DFT results

HSE06 gives Ti on B's site in BN in F-43m (charge 0, spin 1/2, about D2d symmetry, nucleus: Ti with 4 N at 1.85 Å, part of the defect and with the most spin) (remark: transition-metal guests' couplings missed their lab check; much of the isotropic part may be the PAW potential's error; the orbital term is left out, and may be large) a principal ⁴⁷Ti hyperfine value (smallest in size) of 17.4 MHz, a principal ⁴⁷Ti hyperfine value (middle in size) of 17.4 MHz, a principal ⁴⁷Ti hyperfine value (largest in size) of 64.8 MHz and a core-polarization part of the isotropic ⁴⁷Ti hyperfine coupling of 54.9 MHz.

PBEsol on r²SCAN geometries predicts that antimony impurity atoms dissolved in orthorhombic TiSi₂ in Cmcm (Δμi ≤ 0 and vacancy E_f ≥ 0 as the only bounds on the rich limits, no limits from other compounds) (remark: the same calculation in r2SCAN missed its lab check) has an equilibrium activation energy of diffusion by Si vacancies, from its most stable site (Ti-rich) of 0.43 eV and an equilibrium activation energy of diffusion by Si vacancies, from its most stable site (Si-rich) of 1.44 eV.

PBEsol ΔSCF on r²SCAN geometries gives interstitial fluorine complexed with a vacancy in diamond-cubic Ge in Fd3̄m (at the measured lattice, charge -3, atom: Ge with 1 F at 1.79 Å and 3 Ge at 2.42 to 2.43 Å, 1.8 Å from the defect) (remark: such values missed their lab check; one k-point can split like atoms by about 0.3 eV; less sure, as charge may have moved towards the hole) a core-level Ge 2p binding-energy shift (relative to the perfect crystal) of -0.02 eV.

HSE06 gives a vacancy on the oxygen sublattice complexed with silicon at the hafnium position in monoclinic HfO₂ in P2₁/c (at the O site with 3 Hf neighbors (average distance 2.08 Å), spin moment 0 μB in the +2 charge state and 1 μB in the +1 charge state) (remark: one charge is never the lowest (negative U); the host also self-traps holes; such values missed their lab check) an emission width at 0 K (hole capture at charge +1) of 0.50 eV.

HISS predicts that Al at the Si site near the Si₃N₄-on-Al₀.₂₅Ga₀.₇₅N polar-face interfaces (2.6 Å deep in a-Si₃N₄ beyond interface no. 1 (metal-polar Al₀.₂₅Ga₀.₇₅N(0001)), site bound to 4 N) (remark: one site in one model; a metastable level in HSE06; involves a charge at which the stack's own anions bond to each other; the defect moves or rebonds away from this site; not converged with the cell's size; the same calculation in HSE06 missed its lab check) has a transition level above valence band of Al0.25Ga0.75N (+1/0) of 1.93 eV.

DD-r²SCAN gives interstitial boron in α-quartz SiO₂ in P3₂21 (net magnetization 0 μB (q = +3), 1 μB (q = +2)) (remark: one charge is never the lowest (negative U); an unsure charge correction; the carrier changes its orbital on the way; one vibration describes it poorly; from an extrapolated curve; such barriers missed their lab check, and real ones can be far lower) a Marcus capture barrier (electron capture at charge +3) of 0.17 eV and a Marcus capture barrier (hole capture at charge +2) of 0.11 eV.

ωB97M-V//ωB97X-D3(BJ) (ωB97X-V for some structures) predicts that the reaction WOF₄(g) + SiH₂Cl₂(g) → WO(SiHCl₂)F₃(g) + HF(g) has a Eckart tunneling factor at the highest transition state (100 °C) of 2.8, a Eckart tunneling factor at the highest transition state (200 °C) of 1.8, a Eckart tunneling factor at the highest transition state (300 °C) of 1.5 and a Eckart tunneling factor at the highest transition state (400 °C) of 1.3.

rev-vdW-DF2 gives the elementary step *N₂O → *N₂ + *O on Ru(0001) in the presence of 1.9 adsorbed MeCp per nm² (simulation cell of 1.59 nm² in the surface plane) (remark: this method missed its lab check on clean surfaces' barriers; the clean surface's value is doubtful; the clean surface's cell may differ in width) an energy of the transition state less that on the clean surface, both relative to the gas of -0.03 eV.

optB88-vdW on rev-vdW-DF2 geometries predicts that an ordered monolayer of the carboxylic acid C12H22O2 (R-COOH → RCOO* + ½ H2, R = undec-10-enyl) on adsorbate-free Au(111) surface (Γ = 5.49 molecules nm⁻², 2/cell) (remark: not checked against measurements; without the herringbone reconstruction) has a reaction energy per molecule (from the uncoated surface and the gas, negative if favourable) of -1.08 eV.

HSE06 gives In on P's site in zinc-blende InP in F-43m (charge +2, spin 1, about C3v symmetry, nucleus: In with 4 P at 2.55 to 2.59 Å, 6.3 Å from the atom with the most spin, mean of 3 alike) (remark: the ground state is unsure) a net spin on the atom (in its Voronoi cell) of 0.011 electrons, a net s spin on the atom (in its PAW sphere) of 0.002 electrons, a net p spin on the atom (in its PAW sphere) of 0.009 electrons and a net d spin on the atom (in its PAW sphere) of 0.003 electrons.

HSE06 gives tetragonal P42/nmc ZrO₂ with Zn and W substituting 6.25% and 6.25% of the cations, respectively (unstressed, disorder represented by a single Zr₂₈Zn₂W₂O₆₄ quasirandom cell) (remark: not checked against measurements; the tetragonal cell is distorted, and is tetragonal only on average) a calculated band gap (counting any defect levels) of 4.48 eV.

HSE06 on r²SCAN geometries gives a Ga atom (bonded to 4 O; 3.13 Å from the defect) at an O vacancy holding one H (charge -1; as H on metal; the missing O was bonded to 1 Ga and 3 Zn; nearest metals Ga at 1.8 Å, Zn at 2.6 Å, Zn at 2.6 Å, Zn at 2.7 Å and Ga at 2.8 Å) in amorphous Ga-Zn-O with Ga:Zn = 1:1 (remark: such values missed their lab check; a learned potential made the glass; metals trap two of the electrons; includes a lasting rearrangement of the glass) a quadrupole coupling C_Q of ⁷¹Ga of 14.8 MHz.

DD-PBE0 on HSE06 geometries gives interstitial hydrogen complexed with a carbon antisite on the silicon site in 3C-SiC (3C polytype, charge 0, spin 1/2, about C3v symmetry, nucleus: Si with 4 C at 1.88 to 1.90 Å, 2.63 Å from the atom with the most spin, mean of 3 alike) (remark: the isotropic part lacks core polarization) an isotropic ²⁹Si hyperfine coupling a of -43.1 MHz and an axial ²⁹Si hyperfine coupling b (A∥ = a + 2b) of -2.76 MHz.

PBE0-D3(BJ) on r²SCAN+rVV10 geometries predicts that the reaction P=O + HCl → P(Cl)-OH of one molecule with one P=O bond in BPSG with an atomic ratio B:P:Si = 3:2:14 (modeled as Si₂₈B₆P₄O₇₅) (one reaction site chosen for a low transition state: 1.45 Å double bond, attacked P 4-fold coordinated by O, doubly bonded O coordinated to 1 P) (remark: not checked against measurements; the glass is a bond-switching model) has an energy of the molecule beside the bond before it reacts (relative to the free gas and the empty glass) of -0.48 eV.

HSE06//r²SCAN+rVV10 predicts that the reaction O(surface) + H2S(g) → S(surface) + H2O(g) on initially bare rutile GeO2(110), after replacing 3.7 O per nm² by S (lateral cell area of 1.07 nm²) (remark: not checked against measurements; a rebuilt layer, which a real surface needn't reach; sensitive to the slab's thickness) has a mean reaction energy (from zero up to this coverage) of 0.09 eV and a mean reaction energy (from 2.8 per nm² up to this coverage) of 0.05 eV.

r²SCAN-D4//ωB97X-D3(BJ) gives the reactant complex of the gas-phase reaction Ru(cyclo[CHCHCHCHN])(EtCp) + C6H5OH → Ru(OC6H5)(cyclo[CHCHCHCHN]) + EtCpH (singlet; second reactant: a molecular model of a phenolic hydroxyl; surface modeled: an oxidised carbon mask, or a resist; EtCpH: 1-ethylcyclopentadiene) (remark: not checked against measurements) an enthalpy at 298 K relative to the separated reactants of -51.8 kJ/mol.

rev-vdW-DF2 predicts that a bilayer of HfSSe (Se-Hf-S from the bottom) on HfSe2 in AbC BcA stacking (sites lettered from the bottom, anions in capitals, strained to a common lattice) (remark: not checked against measurements; sensitive to the choice of valence shells) has an energy relative to AbC AbC stacking of 31.24 meV per unit cell and an interlayer spacing between the facing atomic planes of 3.193 Å.

PBE0-D3(BJ)/SMD//B3LYP-D4 gives aqueous-phase scission of the scandium–oxygen bond in Sc(OH)F(H₂O)-OSc(OH)₂(H₂O) (a molecular model for Sc₂O₃) by the HF₂⁻ ion (3 extra explicit H2O, [etchant] = 1 M, incoming ligand coordinates to the metal first) (remark: this method missed its lab check; in ωB97M-V/SMD it lies below a neighboring minimum, so is no barrier from that side; includes the metal's uptake of water; the metal may hold too few waters; forms with a further bridge, which can be much lower, were left out) a Gibbs energy of the third transition state relative to the separated reactants (2 H transfers, 25 °C) of -89.3 kJ/mol.

PBEsol on r²SCAN geometries predicts that an extra Mo atom in amorphous Zn2SiO4 (charge +3, Fermi level at mid-gap, mean over cells' lowest sites) (remark: not checked against measurements; a learned potential made the glass) has a solution energy (against bulk Mo) of 0.11 eV.

LAK on r²SCAN geometries predicts that a Zn atom (bonded to 4 O; to 3 O without the defect; 3.42 Å from the defect) at an O vacancy holding one H (charge +1; as H on metal; the missing O was bonded to 1 In and 3 Zn; nearest metals Zn at 1.9 Å, Zn at 2.0 Å, In at 2.3 Å, Zn at 2.6 Å and Zn at 3.4 Å) in amorphous In-Zn oxide (In:Zn = 1:2) (remark: such values missed their lab check; a learned potential made the glass) has a quadrupole coupling C_Q of ⁶⁷Zn of 26.1 MHz.

r²SCAN with a full core hole gives an O atom (neighbours Ga at 1.87 Å (which has 4 O), Ga at 1.94 Å (6 O), Zn at 1.95 Å (4 O), Zn at 2.39 Å (5 O)) in amorphous indium gallium zinc oxide with an atomic ratio of In:Ga:Zn = 1:4:1 (quenched sample no. 8, free of defects, convolved with a 1 eV broadening function, energies calibrated on the observed peak of ZnO) (remark: such values missed their lab check; a learned potential made the glass) an onset of the O K-edge absorption (where the cross-section reaches 0.25 Mb) of 532.75 eV, a centroid of the O K-edge absorption (over 528 to 548 eV) of 538.73 eV, a peak energy of the O K-edge absorption (1st of 3 peaks) of 535.2 eV, a peak energy of the O K-edge absorption (2nd of 3 peaks) of 537.4 eV and a peak energy of the O K-edge absorption (3rd of 3 peaks) of 539.2 eV.

rev-vdW-DF2 gives the transition state for diffusion of B into the Al-terminated γ-TiAl(110) surface (indices of the four-atom cell, 1.5 B atoms/nm², between its most stable site on the surface and that up to 2.15 Å deep) a largest displacement of a host atom of 0.84 Å and a strain energy of the host lattice of 1.57 eV.

rev-vdW-DF2 predicts that SiH₂I₂* → SiH₂I* + I* on NiSi(111) (Ni/Si-terminated) with 1.9 nm⁻² of preadsorbed acetylacetonate (1.54 nm² cell, acac: acetylacetonate) (remark: this method missed its lab check on clean surfaces' barriers; any barrier to entering the layer is left out; no saddle was found on the path) has an energy of the proposed path's top relative to the gas-phase reactant of -0.51 eV.

HSE06 on r²SCAN geometries predicts that interstitially incorporated Ni in amorphous Si₄O₅N₂ (charge q = 0, average of all cells) (remark: not checked against measurements; a learned potential made the glass; a saddle is unconfirmed) has a barrier to migrate 10 Å from its lowest site of 2.63 eV.

HSE06+D3(BJ) predicts that an O vacancy with added 2 F near the interface of amorphous Al2O3 on SnO(001) (within non-crystalline Al₂O₃, 1.1 Å from interface no. 1) (remark: one site in one model; not checked against measurements) has a passivation reaction energy (negative if exothermic) exchanging atoms with F2 molecules (Fermi level at mid-gap of SnO) of -10.81 eV and a passivation reaction energy (negative if exothermic) from 2 HF, releasing H2 (Fermi level at mid-gap of SnO) of -5.00 eV.

PBEsol gives the 8-formula-unit perovskite SrZrO₃ cell containing 1 Zn and 2 Nb in place of Zr atoms (most stable configuration found, cell and ions fully relaxed, P1̄ symmetry) (remark: not checked against measurements) a lowest zone-center optical phonon (40-atom cell, no LO-TO splitting) of 64 cm-1 and a highest zone-center optical phonon (40-atom cell, no LO-TO splitting) of 794 cm-1.

RPBE+D4 gives H diffusion in Cu (bulk) (remark: the same calculation in r2SCAN missed its lab check) an activation energy including any defect formation of 0.44 eV.

PBEsol gives a single H adatom on W(211) (remark: the same calculation in r2SCAN+rVV10 missed its lab check on barriers) a hopping diffusion barrier in the easiest direction of 0.591 eV and a hopping diffusion barrier in the second easiest direction of 0.713 eV.

HSE06 gives Sn_In near the a-HfO₂/a-In₃GaZn₂O₈ interface (1.8 Å into the amorphous In3GaZn2O8 from interface 2, at a site bonded to 6 O, Fermi level at the VBM of amorphous In3GaZn2O8, against grey Sn and tetragonal In) (remark: one site in one model; a hybrid's energy for a metal is a doubtful reference; not checked against measurements) a formation energy (charge +1) of -2.01 eV.

RPBE//rev-vdW-DF2 predicts that Ru(C6H6)(chd) adsorbed on Al-terminated RuAl(100) precovered with 16.1 H per nm² (1.61 nm² cell, chd: 1,3-cyclohexadiene) (remark: the same calculation in rev-vdW-DF2 missed its lab check on clean surfaces) has an adsorption energy (negative if bound) of -0.07 eV.

TASK on r²SCAN geometries predicts that wurtzite CdS, space group P6₃mc (No. 186), doped with Br at 1.39% of the S sites (2.8×10^20 cm^-3) (ordered doping with neutral centers, lattice parameters constrained to undoped r2SCAN+rVV10 values, excluding spin-orbit coupling) (remark: not checked against measurements) has a shift of the valence band edge on doping (aligned at the host's cores) of -0.016 eV, a spectral weight kept by the valence band edge of 98 %, a share of the valence band edge on Br of 0.1 %, a shift of the conduction band edge on doping (aligned at the host's cores) of -0.045 eV, a spectral weight kept by the conduction band edge of 99 % and a share of the conduction band edge on Br of 0.4 %.

HSE06 gives platinum at the arsenic position in monoclinic As₂Se₃ (4e Wyckoff site, 3 Se neighbours, mean distance 2.42 Å) (remark: spin-orbit coupling matters here, and is left out; less sure for a partly filled d or f shell; a charge may not be stable) a transition level above valence band (-1/-2) of 1.63 eV, a transition level below conduction band (-1/-2) of 0.40 eV, a transition level above valence band (-2/-3) of 1.67 eV and a transition level below conduction band (-2/-3) of 0.36 eV.